Computed values

Formula & System & Functional & Remark & Quadrupole coupling C_Q of ¹¹⁵In [MHz] \\
\hline
amorphous indium-gallium oxide (3:1 In:Ga) & In atom (bonded to 5 O; 2.65 Å from the defect) at an O vacancy holding one H (charge +1; as H on metal; the missing O was bonded to 3 In and 1 Ga; nearest metals In at 2.0 Å, In at 2.1 Å, Ga at 2.1 Å, In at 2.7 Å and Ga at 3.7 Å) & HSE06 on r2SCAN geometries & such values missed their lab check, which had only other elements; a learned potential made the glass; the sign means little, as η is near 1 & -218 \\
amorphous mixed oxide of indium, gallium and zinc in the atomic proportions 10:1:1 & In atom (bonded to 6 O; 3.49 Å from the defect) at interstitial H (charge -1; as a hydroxyl; nearest metals Ga at 2.5 Å, In at 2.7 Å, In at 2.9 Å, In at 2.9 Å and In at 2.9 Å) & HSE06 on r2SCAN geometries & such values missed their lab check, which had only other elements; a learned potential made the glass; metals trap two of the electrons, and in HSE06 such forms are almost never as stable as charge +1 & 248 \\